First-principles data

We ran r2SCAN on orthorhombic MoNb$_{6}$Ta$_{5}$ (No. 65) and found that its imaginary dielectric function ε$_{2}$ (interband only) at 0.5 eV is 72, its imaginary dielectric function ε$_{2}$ (interband only) at 0.75 eV is 24, its imaginary dielectric function ε$_{2}$ (interband only) at 1 eV is 13, its imaginary dielectric function ε$_{2}$ (interband only) at 1.25 eV is 11, its imaginary dielectric function ε$_{2}$ (interband only) at 1.5 eV is 12 and its imaginary dielectric function ε$_{2}$ (interband only) at 2 eV is 16. We ran r2SCAN on cubic AgCu$_{4}$Er (No. 216) and found that its imaginary dielectric function ε$_{2}$ (interband only) at 3 eV is 8.8 and its imaginary dielectric function ε$_{2}$ (interband only) at 5 eV is 5.2.